Crystal; Space group; Case; Method; Remark; Result; experiment
BaSrZrSnO6; I-4; -; DFT-PBE; -; effective mass of electrons 0.48 m₀; -
Pd6GeSi2; P-62m, #189; -; DFT-r2SCAN; -; density of states within about 0.2 eV of the Fermi energy 0.225 states/eV per atom; -
delafossite CuInO2; R-3m; Sn substituting for In, 1 in 7; DFT-PBE; -; theoretical energy of the lowest unoccupied state relative to the highest occupied state 0.000 eV; -
TiVO4; Pmn21; (100) surface, 3.7 Å film; DFT-PBEsol; -; magnetic moment 0.17 Bohr magnetons per atom; -
Au(1 1 1) surface; Fm-3m, #225; 14.2 Å slab; r²SCAN+D3(BJ); doubtful: it includes the strain energy of another functional's geometry; surface energy 1.27 J m-2; Au (Fm-3m): mean surface energy = 1.39 J/m² (at melting point)
In2AlP2As; P3m1, #156; neutral arsenic monovacancy, calculated in a cell of 24 atoms; DFT-PBE; -; "average displacement of first-nearest-neighbor atoms away from the defect site -0.171 Å; maximum change in position of a host atom 0.429 Å"; -
NiO8ICl; R3, #146; nanosheet, 1 monolayer; DFT-r2SCAN; doubtful; electron affinity 6.55 eV; -
WMo2S6; Cm, #8; nanosheet, 1 monolayer; PBE+D3(BJ); -; electron affinity 4.02 eV; -
GaAlAs2; P1, #1; -; DFT-r2SCAN; -; "theoretical largest gap near E_F 1.672 eV; theoretical energy of the lowest unoccupied state relative to the highest occupied state 1.672 eV"; -
MgCdZn2S4(11-20) surface; R3m, #160; 3.9 Å slab; vdW-DF-cx; -; electron affinity 3.00 eV; -
GeSiN2O; P1, #1; antimony dopant on a germanium site, substitution level 1/7; DFT-r2SCAN; -; "net spin magnetization integrated over the cell 1 μB; largest atomic spin magnetic moment 0.234 μB"; -
SiO2; -; film, in (110) orientation,, around 11 angstroms thick, outermost oxygen swapped out for sulfur; DFT-PBEsol; -; electron affinity 4.08 eV; -